harmonic transition-state theory on RPBE//rev-vdW-DF2 gives the reaction Ru(tmm)(CO)3* → Ru(CH2C(CH)CH2)(CO)3* + H* on Ru(0001) precovered with 10.1 H per nm² (1.59 nm² cell, tmm: trimethylenemethane) (remark: an adsorbed state may be short-lived; the search may have missed a lower arrangement of the layer; may be too fast, as any rise to the separated fragments isn't counted) a log10 of the forward rate coefficient in s⁻¹ at 200 °C of 12.0, a log10 of the forward rate coefficient in s⁻¹ at 300 °C of 12.3 and a log10 of the forward rate coefficient in s⁻¹ at 400 °C of 12.4.

harmonic transition-state theory on r2SCAN+rVV10//rev-vdW-DF2 predicts that the splitting of adsorbed H₂ into 2 adsorbed hydrogen atoms on the molybdenum (110) surface carrying 2.7 CH₂CHCH₂ species per square nanometer (slab cell with a surface area of 1.12 nm²) (remark: the same calculation in rev-vdW-DF2 missed its lab check on clean surfaces' barriers) has a log10 of the forward rate coefficient in s⁻¹ at 200 °C of 13.0, a log10 of the forward rate coefficient in s⁻¹ at 300 °C of 13.1, a log10 of the forward rate coefficient in s⁻¹ at 400 °C of 13.1, a log10 of the reverse rate coefficient in s⁻¹ per surface site at 300 °C, for unit coverages of the reacting species of 3.8 and a log10 of the reactive sticking probability at 300 °C, assuming no blocking by the layer of 0.0.